Calculated properties

- Ba3Sc4O9 (space group R-3m), holes: HSE06 + spin-orbit coupling thermoelectric power at 600 K and a carrier density of 1e+18 cm⁻³ 665 uV/K, thermoelectric power at 600 K and a carrier density of 1e+19 cm⁻³ 467 uV/K, thermoelectric power at 600 K and a carrier density of 1e+20 cm⁻³ 279 uV/K, thermoelectric power at 600 K and a carrier density of 1e+21 cm⁻³ 148 uV/K
- Ti3GeO8 (space group C222), n-type carriers: HSE06 + spin-orbit coupling thermoelectric power at 600 K and a carrier density of 1e+18 cm⁻³ -649 uV/K, thermoelectric power at 600 K and a carrier density of 1e+19 cm⁻³ -451 uV/K, thermoelectric power at 600 K and a carrier density of 1e+20 cm⁻³ -257 uV/K, thermoelectric power at 600 K and a carrier density of 1e+21 cm⁻³ -82 uV/K